DFT results

an O vacancy near the monoclinic-ZrO2(001)/amorphous-SiO2 interface (z = 3.5 Å into a-SiO2 (z = 0 at interface 2), bonding neighbors: 2 Si) was studied in hybrid DFT (HSE06) (remark: one site in one model; a metastable level; this method missed its lab check), where its transition level above valence band of monoclinic ZrO2 (+1/0) equals 1.13 eV, its transition level below conduction band of monoclinic ZrO2 (+1/0) equals 4.08 eV, its transition level above valence band of amorphous SiO2 (+1/0) equals 1.74 eV and its transition level below conduction band of amorphous SiO2 (+1/0) equals 5.73 eV.